GGA-PBEsol gives the Ni₂CuZn(110) surface (space group No. 225) (4.0 Å thick film) a work function Φ of 4.9 eV.

DFT-LDA predicts that the (001) surface of Mn (space group P4132) (7.4 Å film) (remark: doubtful) has a work function Φ of 4.7 eV. Measurements on Mn (I-43m) find a work function of 3.9 eV.

rVV10 predicts that a (001) film of Co (about 10 Å thick) has a work function Φ of 4.9 eV.

GGA-PBE predicts that a (110) film of ScSe (about 12 Å thick, with P for the outermost Se) has a work function Φ of 3.7 eV.

WC predicts that a 2D sheet of WTiTe₄ has a work function Φ of 5.0 eV.

GGA-PBEsol predicts that the Pt₂GaSb(100) surface (space group No. 31) (3.8 Å thick film) has a work function Φ of 4.4 eV.

rSCAN gives the hcp elemental rhodium(0001) surface (space group No. 194) (19.5 Å thick film) a work function Φ of 5.3 eV. When Rh (phase not stated) is measured, the work function is 4.8 eV (Richardson constant also fitted, thermionic emission).

DFT-LDA predicts that an As_S center (site 4 of 4) in a sheet of Mo₃S₄Se₂ (substitution level 1/12) (remark: doubtful) has a work function Φ of 6.2 eV.

PBE+D3(BJ) gives a 2D sheet of 4Hb-tantalum(IV) selenide (space group No. 194) (4L) (remark: doubtful) a work function Φ of 5.4 eV.

GGA-PBEsol gives a film with its surfaces parallel to the (001) planes of thorium nitride (thickness: approx. 13 Å) (remark: doubtful) a work function Φ of 1.7 eV.

DFT-LDA predicts that the CuAl2-type Ta₂Ni(101) surface (5.6 Å thick film) has a work function Φ of 4.4 eV.

r²SCAN predicts that the (10-11) surface of In (space group R-3m) (8.6 Å film) has a work function Φ of 4.0 eV. Experimentally, In (phase not stated) has a work function of 4.12 eV (polycrystal or average over low-index faces).

GGA-PBE gives a film with its surfaces parallel to the (001) planes of magnesium monosulfide (about 10 Å thick, with manganese in place of the outermost magnesium) a work function Φ of 4.1 eV.

AM05 gives the (110) surface of BeCo2Si (space group Fm-3m) (7.5 Å film) a work function Φ of 5.1 eV.

GGA-PBEsol predicts that a film with its surfaces parallel to the (100) planes of ordered W₀.₅Mo₀.₅ (thickness: approx. 8 Å) has a work function Φ of 4.1 eV.

AM05 gives the (101) surface of Zr2Si (space group I4/mcm) (4.1 Å film) a work function Φ of 3.0 eV.